DFT results

Compound	Space group	Method	Remark	Excess enthalpy over a mechanical mixture of C2/m SnP and C2/m SnAs [meV atom⁻¹]
Sn3As2P	C2/m, monoclinic	SCAN+rVV10	-	3.762
Sn6AsP5	Cm, monoclinic	rev-vdW-DF2	doubtful: it includes the strain energy of another functional's geometry	2.199
Sn6As5P	Cm	PET-OMat-S (machine-learned potential)	doubtful: it includes the strain energy of another functional's geometry	0.813